a-InGaZnO4 (low density, 5.24 g/cc), In atom (neighbours O at 2.07, 2.08, 2.14, 2.15 and 2.22 Å; nearest metal Zn at 2.98 Å; 6.47 Å from the defect) at an O vacancy holding one H (charge 0; as H on metal; the missing O was bonded to 2 Ga and 1 Zn; nearest metals Ga at 1.7 Å, Zn at 2.0 Å, Ga at 2.3 Å, Zn at 3.0 Å and Zn at 3.4 Å)
functional: HSE06 on r²SCAN geometries
remark: not checked against measurements; a learned potential made the glass; it may ionize in a larger cell; this method's Ga and In couplings were 30 to 70% too small in two measured radicals; the isotropic part lacks core polarization; this form is never the stable one in HSE06
¹¹⁵In Fermi contact hyperfine coupling: 63.6 MHz
principal hyperfine parameter Aii of ¹¹⁵In (smallest in magnitude): 61.5 MHz
¹¹⁵In A-tensor principal value (middle by absolute value): 62.1 MHz
largest-magnitude eigenvalue of the In-115 hyperfine matrix: 67.2 MHz